First-principles data

1. Sr2MgIr4Ge3 [P-4m2], neutral C interstitial, 30-atom cell: r2SCAN electronic density of states near the Fermi level (within about 0.4 eV) 0.370 states/eV per atom
2. Sc7CoBr12 [R-3], Hf substituting for Sc (next to 5 Br and 1 Co), 14.3% Hf: B3LYP theoretical largest spacing between adjacent energy levels near the Fermi level 1.821 eV, theoretical E$_{gap}$ (HOMO-LUMO) 1.699 eV, total magnetization of the cell 1 Bohr magnetons, highest spin magnetic moment among all atomic sites 0.632 Bohr magnetons
3. Y$_{7}$Ir$_{2}$Te$_{2}$ [Imm2, No. 44]: LDA (remark: doubtful: it includes the strain energy of another functional's geometry) E$_{form}$ -0.9 eV/atom
4. ordered Hf$_{0.5}$Ti$_{0.5}$S$_{0.5}$Se$_{1.5}$ [Pm, No. 6], isolated sheet, 3 layers: HISS+SOC (remark: doubtful: this k-mesh is coarse for a metal) EA 5.3 eV
5. Pt$_{2}$CuS$_{4}$ [P$\bar{1}$, No. 2], Te$_\text{S}$ (next to 2 Cu and 2 Pt), 1 in 24: r2SCAN substitutional energy 0.6 eV
6. SrScCuTe$_{3}$ [P2$_{1}$/m, No. 11], (010) surface plane, 8.4 Å film: LDA (remark: doubtful: it includes the strain energy of another functional's geometry) surface formation energy 0.6 J/m^2
7. AgAl [P2$_{1}$/m, No. 11], neutral Al$_\text{Ag}$ (site 1 of 2), 32-atom cell, Ag-rich: MACE-MPA-0 (machine-learned potential) defect formation enthalpy ΔH$_{f}$ 0.4 eV
8. B1 MgO, Ga$_\text{Mg}$, 6.25% Ga: r2SCAN (remark: doubtful) total magnetization of the cell 0.968 Bohr magnetons, highest spin magnetic moment among all atomic sites 0.400 Bohr magnetons
9. Zr3TiNb3N8 [R-3m], neutral N vacancy (6-fold site), 30-atom cell, from the pure elements: r²SCAN+SOC (remark: doubtful: it includes the strain energy of another functional's geometry) defect formation enthalpy ΔH$_{f}$ 2.8 eV
10. RbLiPdF$_{6}$ [P312, No. 149], (11$\bar{2}$0) surface plane, 7.9 Å film: HSE12s (remark: doubtful: it includes the strain energy of another functional's geometry) surface formation energy 0.9 J/m^2
11. wolframite-type MgMoO$_{4}$ [P2/c, No. 13], (110) surface plane, 3.6 Å film: HSE06 EA 2.8 eV
12. InGeTe$_{3}$ [P$\bar{3}$1m, No. 162]: r²SCAN+D3(BJ) unit-cell parameter a 7.144 Å, c-axis lattice parameter 7.227 Å, crystal density 5.928 g/cc, nearest-neighbor distance averaged over all atoms 2.628 Å, mean In–neighbor distance (6 nearest neighbors) 3.012 Å
13. WMoSe2Te2 [P-3m1], Nb substituting for W, 1 in 6: optB88-vdW (remark: doubtful: it includes the strain energy of another functional's geometry) substitutional energy -1.2 eV
14. CoPt$_{8}$ [I4/mmm, No. 139], (110) surface plane, 17.5 Å film: CHGNet 0.3.0 (machine-learned potential) surface formation energy 1.2 J/m^2
15. HfNi$_{4}$P$_{2}$ [P4$_{2}$/mnm, No. 136]: PBEsol+DMFT maximum long-time d-shell magnetic moment in the paramagnetic phase 0.077 Bohr magnetons, max. instantaneous d moment 0.993 Bohr magnetons, QP mass enhancement 1.282
16. DyHg [Pm$\bar{3}$m, No. 221], (110) surface plane, 5.2 Å film: PBEsol nearest-neighbor distance averaged over all atoms 3.097 Å, film thickness measured between the outermost atomic centers 2.672 Å, minimum nearest-neighbour distance 3.097 Å
17. TiAu$_{8}$ [I4/mmm, No. 139]: r2SCAN crystal density 17.23 g/cc, nearest-neighbor distance averaged over all atoms 2.844 Å, unit-cell parameter a 8.892 Å, c-axis lattice parameter 3.959 Å, mean Au–neighbor distance (12 nearest neighbors) 2.917 Å
18. MgMnCu$_{2}$S$_{4}$ [I$\bar{4}$2m, No. 121], (100) surface plane, 8.0 Å film: PBEsol surface formation energy 0.9 J/m^2
19. Ni$_{3}$Cu$_{2}$Ga [Cmmm, No. 65], (100) surface plane, 7.3 Å film: HSEsol+SOC electronic density of states near the Fermi level (within about 0.2 eV) 0.363 states/eV per atom
20. Hf$_{4}$Ti$_{2}$CN$_{5}$ [P3m1, No. 156], neutral N$_\text{C}$, 48-atom cell, from the pure elements: PET-OMat-S (machine-learned potential) defect formation enthalpy ΔH$_{f}$ -1.6 eV
21. Nb$_{9}$Mo$_{7}$ [Pm$\bar{3}$m, No. 221], Cr$_\text{Mo}$ (site 2 of 3), 1 in 14: PBEsol electronic density of states near the Fermi level (within about 0.4 eV) 0.765 states/eV per atom
22. K2NiF4-type Ca$_{2}$SiO$_{4}$, (100) surface plane, 8.9 Å film: r2SCAN theoretical band-gap energy 3.0 eV
23. Zn2TiO4 [P4322], P substituting for O (next to 1 Ti and 3 Zn), 1 in 16: HSE06 substitutional energy 6.0 eV
24. MnPt$_{7}$Si$_{2}$ [I4/mmm, No. 139]: r²SCAN+rVV10 (remark: not the ground state; doubtful: it includes the strain energy of another functional's geometry) E$_{form}$ -0.7 eV/atom
25. MoIr5 [Amm2]: HSE06 electronic density of states near the Fermi level (within about 0.4 eV) 0.601 states/eV per atom
26. HoTl$_{3}$ [Pm$\bar{3}$m, No. 221], (111) surface plane, 8.1 Å film: PBEsol total magnetic moment per atom 0.9 μB per atom
27. Co3PdNi2 [P3m1], (11-20) surface, 7.6 Å film: r2SCAN surface formation energy 2.1 J/m^2
28. KLiO [Cmce, No. 64], (010) surface plane, 9.5 Å film: HISS VBM depth below vacuum 5.1 eV
29. CuAgIn$_{4}$Sb$_{2}$Se$_{4}$ [C222, No. 21]: PBEsol reflectance at 589 nm 35.19 %, refractive index at a wavelength of 589 nm 3.568, k at 589 nm 1.074, refractive index at a wavelength of 193 nm 1.218, k at 193 nm 1.956
30. CsAgTeS$_{3}$ [P2$_{1}$/c, No. 14], (001) surface plane, 12.2 Å film: HISS+SOC theoretical lowest direct bandgap 0.579 eV
31. VIr3 [Pm-3m], Sb substituting for V, 1 in 8: optB88-vdW electronic density of states near the Fermi level (within about 0.4 eV) 0.642 states/eV per atom
32. Pd$_{2}$NiAu [R$\bar{3}$m, No. 166], (10$\bar{1}$0) surface plane, 7.9 Å film: HSE06 theoretical band-gap energy 0.0 eV